First-principles data

When a neutral missing Ti atom (v_Ti) in TiCrIr6 (space group P4/mmm, No. 123) (32-atom cell, from the pure elements) is calculated with r²SCAN+rVV10 (remark: doubtful: it includes the strain energy of another functional's geometry), the energy of formation is 5.52 eV.
When Mg2Rh (space group C2/m, No. 12) is calculated with PET-MAD-S 1.6 (machine-learned potential), the volume per atom is 16.6 Å³ per atom.
When Ge substituting for In in TaRu2In (space group P4/mmm) (1 in 8) is calculated with HSE (remark: doubtful: it includes the strain energy of another functional's geometry), the substitutional energy is 0.82 eV.
When a neutral Pd-on-Mg antisite in MgPd4In3 (space group I4/mmm) (32-atom cell) is calculated with optB88-vdW, the electronic density of states near the Fermi level (within about 0.4 eV) is 0.360 states/eV per atom.